DFT results

DFT-PBE run on RuCuAl2 (P4/mmm, No. 123) finished: density of electronic states g(E) within roughly 0.2 eV on either side of the Fermi level = 0.310 states/eV per atom, Fermi velocity averaged over the Fermi surface = 6.467 10⁵ m/s
DFT (LDA) run on PtPdGeSi(100) slab (Pmn21, No. 31), 3.6 Å thick film finished: density of electronic states g(E) within roughly 0.2 eV on either side of the Fermi level = 0.600 states/eV per atom
MACE-MPA-0 (machine-learned potential) run on delta-Pd2Al3, neutral Al antisite on the Pd site (Al_Pd), palladium-rich, 30 atoms/cell finished: E_f = 3.31 eV
DFT-r2SCAN run on kyanite (Al2SiO5) (P-1), neutral Al vacancy (site 4 of 4), 32-atom cell finished: net spin magnetic moment per cell = 3.001 μB, maximum site-projected spin moment = 0.601 μB
DFT-PBEsol run on nickel(II) sulfide(001) slab (Fm-3m, No. 225), 9.3 Å thick film finished: electron work function = 5.20 eV
DFT-PBE run on Ti2NP (R-3m), (11-20) surface, 9.5 Å film (remark: doubtful) finished: density of electronic states g(E) within roughly 0.2 eV on either side of the Fermi level = 0.373 states/eV per atom
SevenNet-l3i5 (machine-learned potential) run on BaSrNF (R3m) finished: mean atomic volume = 21.5 Å³/atom
DFT-PBE run on Sn (Cmce), (001) surface, 6.5 Å film finished: mean nearest-neighbour distance = 3.085 Å, separation of the film's two opposite outermost atomic planes = 4.933 Å, minimum atomic pair distance r_min = 3.044 Å
DFT-PBE run on ordered Zr0.5Hf0.5Ge0.5Si0.5O4 (Pmmm, No. 47) finished: formation enthalpy = -2.55 eV atom⁻¹
DFT-HSE06 run on ordered Ge0.75Sn0.25(10-10) slab (P-3m1, No. 164), H-passivated thin film, t = 10.8 Å finished: ionisation energy = 4.66 eV
DFT-PBE run on TaMo5 (Cmmm), (010) surface, 6.7 Å film (remark: doubtful) finished: density of electronic states g(E) within roughly 0.2 eV on either side of the Fermi level = 1.113 states/eV per atom
DFT-PBE run on YSc4N5(001) slab (I4/m, No. 87), 4.6 Å thick film finished: surface energy σ = 1.02 J m⁻²
PBE+D3(BJ) run on ordered PtTe0.25S0.25Se1.5 (Pm, No. 6) finished: formation enthalpy = -0.38 eV atom⁻¹
optB88-vdW run on Si5C2Ge3 (I-4m2), (100) surface, 3.6 Å film (remark: doubtful: it includes the strain energy of another functional's geometry) finished: surface energy σ = 0.96 J m⁻²
SevenNet-0 (machine-learned potential) run on IrPtAu2(11-20) slab (P-6m2, No. 187), 5.5 Å thick film finished: surface energy σ = 1.48 J m⁻²
MACE-MPA-0 (machine-learned potential) run on CuInGe2O6 (R3, No. 146) finished: formation enthalpy = -1.52 eV atom⁻¹